Computed values

monoclinic ZrO2 in P2_1/c, vanadium replacing Zr, total spin moment of 1 μB in the +2 charge state and 0 μB in the +1 charge state / DD-r²SCAN (remark: the same atoms are lower as another defect) / total mass-weighted distortion ΔQ (+2/+1): 2.55 amu^½ Å / maximum displacement of any atom between the q = +2 and q = +1 geometries: 0.16 Å